Task: estimate the transition-state theory with Eckart tunneling on r2SCAN-D4//ωB97X-D3(BJ) result for Cl + SiH(CH₃)₃ → HCl + SiH(CH₂)(CH₃)₂ (abstraction, gas phase).
Answer: log₁₀ of the rate coefficient in cm³ molecule⁻¹ s⁻¹ at 100 °C in the high-pressure limit -9.3, log₁₀ of the rate coefficient in cm³ molecule⁻¹ s⁻¹ at 200 °C in the high-pressure limit -9.3, log₁₀ of the rate coefficient in cm³ molecule⁻¹ s⁻¹ at 300 °C in the high-pressure limit -9.3 and log₁₀ of the rate coefficient in cm³ molecule⁻¹ s⁻¹ at 400 °C in the high-pressure limit -9.3

Task: estimate the r2SCAN+rVV10 result for initially bare ZrN(100), after replacing 2.4 N per nm² by 3 F each (0.84 nm² cell) (remark: from a provisional projection).
Answer: mean ICOHP per F-Zr bond, added F with 2 Zr neighbors -3.57 eV and mean F-Zr bond order (ICOBI) for added F bonded to 2 Zr 0.40